Q: What does HSE06 give for Sb on Mg's site in MgSb2O4 (P42/mbc)?
A: The transition level above valence band (+3/+1) is 1.83 eV, the transition level below conduction band (+3/+1) is 1.59 eV, the transition level above valence band (+1/-1) is 2.93 eV and the transition level below conduction band (+1/-1) is 0.50 eV.

Q: What does HSE06 give for an O-site vacancy (V_O) in CuGaOS (P2₁/c, No. 14)?
A: The transition level above valence band (0/-1) is 1.27 eV and the transition level below conduction band (0/-1) is 0.07 eV.